| formula | case | functional | remark | length of the new O-W bond in the product [Å] |
|---|---|---|---|---|
| native oxide of tungsten, modeled as amorphous WO3 with 4.1 OH per nm² | reaction C6H11O* + H2O → C6H12O + OH* at a full inhibitor layer of 3-hexyne (bound by hexyne + H* → C6H11*; 2.7 per nm²), 1.46 nm² supercell | r2SCAN+rVV10 | one patch of a glass that a learned potential made | 1.86 |